Simulation summary

NbFeIr2 in #123 by HSE06 (remark: doubtful) → Hill-averaged shear modulus G_H 125.3 GPa, polycrystalline Young's modulus (Hill) 324.8 GPa, elastic constant C11 368.2 GPa, elastic constant C12 196.5 GPa, elastic constant C13 210.2 GPa, elastic constant C33 430.4 GPa
Hf2Ir2Co2GaAl in #115 by PBEsol → volume 14.5 Å^3/atom
pyrochlore Bi2Sn2O7 by HSE06 → volume 13.6 Å^3/atom
CBrN in #59 by rVV10 → ρ 2.745 g/cm^3, average nearest-neighbor distance 1.380 Å, a-axis length 3.942 Å, lattice constant b 5.685 Å, length of lattice vector c 5.717 Å, average distance from the Br site to the atoms in its nearest-neighbour shell 1.806 Å; vs experimental value: density = 2.005 g/cm³
B2PAs in P3m1, +2.4% biaxial strain in the (0001) plane, other dimensions held by GW (G0W0 from PBE) → calculated band gap 1.59 eV
MgHg5SeTe5 in #156, under uniaxial strain of -2.25% in the [1-100] direction by LAK → elastic strain energy 2.012 meV per atom, uniaxial tensile stress (negative in compression) -0.819 GPa
HfVO4 in #113, cell parameters taken from HfNbO4 by PBEsol+SOC → magnetic moment per atom 0.17 μB/atom
Ag2SiTe3 in #8, +2.25% shear, axes [100] and [010] by PET-MAD-S 1.6 (machine-learned potential) → elastic strain energy 0.244 meV per atom, τ 0.128 GPa